rev-vdW-DF2//r²SCAN+rVV10 gives the reaction H* + H* → H2(g) (recombinative desorption) at two neighbouring atoms of a step's edge (Si-H and Ge-H) on hydrogen-terminated Si(001)-2×1 surface with SB steps in the non-rebonded configuration (4.73 nm² cell) (remark: not checked against measurements; a state with two lone dangling bonds may have a lower, spin-polarized form; includes a rearrangement after desorption; its electronic state is in doubt) an energy required to desorb the gaseous product of 0.08 eV.

rev-vdW-DF2//r²SCAN+rVV10 gives the etch step *Mo + *OH + HF(g) → *Mo-F + H2O(g) (HF turning OH into H2O; once the site has reacted with 1 HF) on Mo(110), with half a layer of O in threefold hollows (2×1) (1.12 nm² cell) (remark: not checked against measurements; a better way to the gas may need less) an E_des(product) of 0.68 eV.

rev-vdW-DF2//r²SCAN+rVV10 gives the etch step (*Ge)GeCl3 + Cl(g) → *Ge• + GeCl4(g) (Cl• breaking the last Ge-Ge back bond; once the site has reacted with 2 Cl2) on mono-Cl-terminated Ge(100)-(2×1) (one Cl bonded to each dimer atom) (1.28 nm² cell) (remark: not checked against measurements; includes the strain of a crowded layer) an E_des(product) of 0.32 eV.

rev-vdW-DF2//r²SCAN+rVV10 gives the etch step (*Si)2(*SiCl)Si• + Br2(g) → (*Si)2(*SiCl)SiBr + Br(g) (the dangling bond taking Br from Br2) on mono-Cl-terminated Si(100)-(2×1) (one Cl bonded to each dimer atom) (1.18 nm² cell) (remark: not checked against measurements) an E_des(product) of 0.42 eV.

HSE06-D3(BJ)//r²SCAN+rVV10 with a CCSD(T) cluster correction predicts that the etch step (*O)2Si(OH)2 + H2O(g) + NH3(g) → (*O)Si(OH)3 + *OH + NH3(g) (H2O breaking the Si-O back bond, with NH3 as the proton's relay; once the site has reacted with 1 H2O) on hydroxylated α-cristobalite SiO₂(101) (4.9 OH/nm², single silanols) (1.63 nm² cell) (remark: not checked against measurements; a better way to the gas may need less) has an E_des of the gaseous product of 0.66 eV.

rev-vdW-DF2//r²SCAN+rVV10 predicts that the etch step (*N)2(*NH)SiF + HF(g) + H2O(g) → (*N)(*NH)SiF2 + *NH + H2O(g) (HF breaking the Si-N back bond (to *N), with H2O as the proton's relay) on β-Si₃N₄(0001) with 6.0 × 10^14 cm⁻² OH and 6.0 × 10^14 cm⁻² NH (1.50 nm² cell) (remark: not checked against measurements; a better way to the gas may need less; the surface is metastable, as it has a lower form) has an E_des(product) of 0.48 eV.

r²SCAN+rVV10 predicts that the reaction O-H* + Hf(NEtMe)4 → O-Hf(NEtMe)3* + HNEtMe (first ligand exchange) on hydroxylated monoclinic HfO₂(-111) with 2.3 terminal and 2.3 bridging OH/nm² (1.31 nm² cell) (remark: not checked against measurements; includes a rearrangement after desorption) has an energy required to desorb the gaseous product of -0.05 eV.

rev-vdW-DF2//r²SCAN+rVV10 predicts that the reaction O-H* + Hf(NEtMe)4 → O-Hf(NEtMe)3* + HNEtMe (first ligand exchange) on α-phase Al₂O₃(0001) surface after hydroxylation, with an areal density of bridging OH of 15.3 nm⁻² (1.37 nm² cell) (remark: not checked against measurements; includes a rearrangement after desorption; other bonds change too) has an energy required to desorb the gaseous product of -0.91 eV.

ωB97M-V//r²SCAN+rVV10 gives the etch step *TiF + *O + HF(g) + HF(g) → *TiF-F + *O-H + HF(g) (HF splitting its H-F bond over TiF and O, with a second HF as the proton's relay) on TiO₂(110) (rutile, fluorinated, terminal F: 5.2 nm⁻², bridging F: 5.2 nm⁻²) (1.15 nm² cell) (remark: not checked against measurements; a better way to the gas may need less; sensitive to the slab's thickness; the surface is metastable, as it has a lower form) an E_des(product) of 0.35 eV.

RPBE//r²SCAN+rVV10 predicts that the etch step *RuO3 + *F → RuO3F(g) (the Ru is an adatom, and takes F from the terrace) on Ru(0001) with a terrace F coverage of 4.0 nm⁻² (1.01 nm² cell) (remark: not checked against measurements; other bonds change too; the open-shell product is less sure; the path was followed in a higher electronic state) has an E_des(product) of 3.30 eV.